formula & symmetry & theory & calculated density [g cm⁻³] & formation energy ΔEcp relative to the most competing phases [meV atom⁻¹] & cohesion energy [eV per atom] & electronic DOS g(EF) [per eV per atom] \\
\hline
Cr2ZnC & P6_3/mmc & r²SCAN & 6.67 & 73 & 3.99 & 0.51 \\